transition-state theory on rev-vdW-DF2//r2SCAN+rVV10 gives bis(acetylacetonato)dicarbonylruthenium adsorbed on a full inhibitor layer of (dimethylamino)trimethylsilane (bound by SiMe3(NMe2) + H* → SiC3H9* + C2H7N; 2.8 per nm²), less one molecule per cell, on amorphous SiO2 with 4.1 OH per nm² (1.45 nm² cell) (remark: not checked against measurements; crowded by its periodic images; one patch of a glass that a learned potential made; the slab has a lower form; with estimated vibrations) a lg(k_des/s⁻¹), molecular desorption, T = 150 °C of 12.6.
transition-state theory on ωB97M-V//r2SCAN+rVV10 predicts that H2 adsorbed on a full inhibitor layer of trichloro(propyl)silane (bound by Si(nPr)Cl3 + H* → SiC3H7Cl2* + HCl; 2.6 per nm²) on a-Si3N4 with 4.3 NH2/nm² and 4.3 NH/nm² (1.16 nm² cell) (remark: r2SCAN+rVV10 missed its lab check on layers' densities and losses; one patch of a glass that a learned potential made; the slab has a lower form) has a lg(k_des/s⁻¹), molecular desorption, T = 150 °C of 12.8, a lg(k_des/s⁻¹), molecular desorption, T = 250 °C of 12.8, a lg(k_des/s⁻¹), molecular desorption, T = 350 °C of 12.8 and a lg(k_des/s⁻¹), molecular desorption, T = 450 °C of 12.7.
transition-state theory on optB88-vdW//r2SCAN+rVV10 predicts that dichlorobis(cyclopentadienyl)hafnium adsorbed on a full inhibitor layer of acetic acid (bound by AcOH → C2H3O2* + ½ H2; 7.6 per nm²) on Ru (0001), bare (1.57 nm² cell) (remark: not checked against measurements; with estimated vibrations) has a lg(k_des/s⁻¹), molecular desorption, T = 150 °C of 11.8 and a lg(k_des/s⁻¹), molecular desorption, T = 250 °C of 13.0.
transition-state theory on optB88-vdW//r2SCAN+rVV10 gives tetrakis(dimethylamido)zirconium adsorbed on a full inhibitor layer of acetic acid (bound by AcOH → C2H3O2* + ½ H2; 7.4 per nm²) on W (110), bare (1.48 nm² cell) (remark: not checked against measurements; with estimated vibrations) a lg(k_des/s⁻¹), molecular desorption, T = 150 °C of 11.0 and a lg(k_des/s⁻¹), molecular desorption, T = 250 °C of 12.5.
transition-state theory on HSE06-D3(BJ)//r2SCAN+rVV10 predicts that MoO2Cl2 adsorbed on a full inhibitor layer of 3-hexyne (bound by hexyne + H* → C6H11*; 2.5 per nm²) on amorphous HfO2 surface bearing 6.7 OH groups per nm² (1.19 nm² cell) (remark: not checked against measurements; one patch of a glass that a learned potential made; with estimated vibrations) has a lg(k_des/s⁻¹), molecular desorption, T = 250 °C of 12.9.
transition-state theory on r2SCAN+rVV10 predicts that (1-ethyl-1,4-cyclohexadiene)(ethylbenzene)ruthenium adsorbed on a full inhibitor layer of acetylacetone (enol) (bound by Hacac → C5H7O2* + ½ H2; 3.4 per nm²), less one molecule per cell, on clean TiN (100) facet (1.78 nm² cell) (remark: not checked against measurements; its electronic state is in doubt; with estimated vibrations) has a lg(k_des/s⁻¹), molecular desorption, T = 150 °C of 12.0.
transition-state theory on optB88-vdW//r2SCAN+rVV10 predicts that (tert-butyl)phosphine adsorbed on Si(100)-(2×1), with one H on each dimer atom (1.18 nm² cell) (remark: not checked against measurements) has a lg(k_des/s⁻¹), molecular desorption, T = 150 °C of 12.2 and a lg(k_des/s⁻¹), molecular desorption, T = 250 °C of 13.0.
transition-state theory on rev-vdW-DF2//r2SCAN+rVV10 gives bis(ethylcyclopentadienyl)ruthenium adsorbed on a full inhibitor layer of methanesulfonic acid (bound by MeSO3H → CH3SO3* + ½ H2; 5.4 per nm²) on Cu (111), bare (1.48 nm² cell) (remark: not checked against measurements; the reference layer relaxed to a lower form; with estimated vibrations) a lg(k_des/s⁻¹), molecular desorption, T = 150 °C of 12.6.